Simulation summary

beta-Si3N4 (P6_3/m, No. 176), substitutional Se on the N site, 2c (on the threefold axis) N site, charge -1 / HSE06 (remark: its small supercell probably lowers the symmetry) / distance between Se and its nearest Si neighbour: 2.14 Å / bond-stretching force constant k between Se and its nearest Si neighbor: 16.5 eV/Å² / 2nd shortest Se-Si interatomic distance around Se: 2.16 Å / bond-stretching force constant between selenium and its 2nd closest silicon atom: 15.5 eV/Å² / 3rd shortest Se–Si interatomic distance: 3.06 Å / k_stretch(Se–Si) for the 3rd nearest Si: 1.5 eV/Å²